clinosafflorite (cobalt diarsenide), p-type conduction
functional: HSE06+SOC
highest power factor over relaxation time (300 K): 12 ×10¹⁰ W/(m K² s)
highest power factor over relaxation time (600 K): 40 ×10¹⁰ W/(m K² s)
highest power factor over relaxation time (900 K): 71 ×10¹⁰ W/(m K² s)

LiSrAs (Pnma), holes
functional: HSE06+SOC
highest power factor over relaxation time (with a coefficient of at least 100 microvolt per K, 300 K): 4.1 ×10¹⁰ W/(m K² s)
highest power factor over relaxation time (with a coefficient of at least 100 microvolt per K, 600 K): 13 ×10¹⁰ W/(m K² s)